Simulation summary

Q: What does MS0 give for a (010) slab of HgCu2SiS3Se [Cm, No. 8] (11.6 Å film)?
A: The electron affinity is 4.66 eV.

Task: estimate the HISS result for the (11-20) surface of Mg2NiO3 [P-3m1] (6.0 Å film).
Answer: electron affinity 2.28 eV

Q: What does r²SCAN give for the (110) surface of Rb2PdF3Br [Amm2] (9.0 Å film) (remark: doubtful: the cells may differ in a second way, such as a distortion that only some of them made, so their differences needn't come from the stated change)?
A: The electron affinity is 3.36 eV.

Q: What does HSE06+D3 give for a 2D sheet of 4H-cadmium(II) bromide (1 layer)?
A: The electron affinity is 3.55 eV.

Q: What does HSE06 give for a (11-20) slab of TaLiO2 [P63/mmc, No. 194] (4.3 Å film)?
A: The electron affinity is 2.89 eV.

Q: What does r2SCAN+D3(BJ) give for a (100) slab of Ag2ThBa2Se5 [C2/m, No. 12] (12.7 Å film)?
A: The electron affinity is 3.07 eV.

Task: estimate the HSE06 result for a (010) slab of AlIn2P3 [Cm, No. 8] (6.1 Å film).
Answer: electron affinity 4.65 eV

Q: What does r²SCAN give for a (010) slab of SrHOBr [C2/m, No. 12] (8.5 Å film)?
A: The electron affinity is 1.42 eV.

Task: estimate the HSE06 result for a (0001) slab of Pd2TeSe6 [P-31m, No. 162] (4.8 Å film) (remark: doubtful: this k-mesh is coarse for a metal).
Answer: electron affinity 4.83 eV

Task: estimate the HISS result for the (100) surface of HfGeSi2O8 [Cmm2] (9.2 Å film).
Answer: electron affinity 5.01 eV

Task: estimate the r²SCAN result for a (100) slab of ordered Cd0.8Hg0.2Se [I-4m2, No. 119] (4.3 Å film).
Answer: electron affinity 3.91 eV

Q: What does HISS give for a (11-20) slab of TiLu2MgO6 [R-3, No. 148] (5.4 Å film)?
A: The electron affinity is 2.00 eV.

Q: What does r2SCAN+D3(BJ) give for a 2D sheet of PtLaI [P-3m1, No. 164] (2 layers)?
A: The electron affinity is 3.96 eV.

Q: What does HSEsol give for a (11-20) slab of ordered Mg0.5Cd0.25Zn0.25O [P3m1, No. 156] (8.3 Å film)?
A: The electron affinity is 3.56 eV.

Task: estimate the HSE06 result for a neutral S vacancy (6-fold site) in a sheet of Sb2STe2 (40-atom cell) (remark: doubtful: the cells may differ in a second way, such as a distortion that only some of them made, so their differences needn't come from the stated change).
Answer: electron affinity 4.31 eV

Task: estimate the HSE06 result for a (010) slab of HfGeN2O [Cc, No. 9] (12.3 Å film).
Answer: electron affinity 2.58 eV

Task: estimate the LDA result for a 2D sheet of MnCa2I6 [P-31m, No. 162] (1 layer).
Answer: electron affinity 4.13 eV

Q: What does HSEsol+SOC give for a 2D sheet of bismuth diselenide [C2/m, No. 12] (1 layer)?
A: The electron affinity is 4.47 eV.

Q: What does r2SCAN+rVV10 give for a (100) slab of Ti2ZrGeO8 [Cmm2, No. 35] (9.7 Å film)?
A: The electron affinity is 6.04 eV.

Q: What does LDA give for a (010) slab of Zn2MgTe3 [Cc, No. 9] (13.2 Å film)?
A: The electron affinity is 3.70 eV.

Q: What does HSE06 give for a (11-20) slab of barium fluorosilicate [R-3m, No. 166] (3.6 Å film)?
A: The electron affinity is 1.59 eV.

Task: estimate the r2SCAN+D3(BJ) result for a sheet of AgBSe2 [P-1] (2 layers).
Answer: electron affinity 4.12 eV

Q: What does r2SCAN+SOC give for a (100) slab of Al2InNP2 [I-4m2, No. 119] (9.4 Å film)?
A: The electron affinity is 4.10 eV.

Q: What does r²SCAN give for a (100) slab of TaHfScO6 [P42nm, No. 102] (7.2 Å film)?
A: The electron affinity is 4.08 eV.